First-principles data

* Ti2Ge (space group P63/mmc, No. 194), lattice parameters set to Ti2Sn values: PBEsol DOS near EF (about ±0.2 eV) 0.682 states/eV per atom, maximum local spin moment 0.000 μ_B
* GaAl2As2Sb (space group Imm2), +2.4% biaxial strain in the (010) plane: r²SCAN lowest zone-center optical phonon frequency (negative if imaginary) 79.37 cm^-1, κl,avg (300 K) 30.22 W/mK, isotopically pure lattice thermal conductivity κ_pure at 300 K, averaged over x, y and z 30.78 W/mK
* MgZr2N (space group R-3m, No. 166): LDA enthalpy of formation -1.1 eV per atom
* Zr2VB4 (space group Immm), -1.2% biaxial strain in the (001) plane: PET-OMAD-S (machine-learned potential) E_strain 3.538 meV atom⁻¹, mean in-plane stress (negative in compression) -4.484 GPa
* Pt3IrSi2 (space group P-4m2, No. 115): PBEsol θD from elastic constants 337.1 K
* NbTaWMo (space group Cmm2, No. 35): HSE06 enthalpy of formation -0.1 eV per atom
* lithium niobate-type MgTiO3: evGW0@PBEsol computed band-gap energy 6.2 eV [lab value: MgTiO3 (R-3): band gap = 3.7 eV (298 K)]
* Hf3STe5 (space group P3m1, No. 156): r²SCAN+rVV10 C33 34.83 GPa, C44 12.06 GPa, νH 0.207